formula & space group & functional & remark & result \\
\hline
Ba3 Ir1 O6 Sr1 & #167 & DFT (r2SCAN) & without LO-TO splitting & ω$_{max}$(Γ) 558 cm⁻¹ \\
Co1 S4 V2 & #12 & DFT (r2SCAN) & - & cobalt phonon band centre 136 cm⁻¹; vanadium phonon band centre 225 cm⁻¹; sulfur phonon band centre 271 cm⁻¹ \\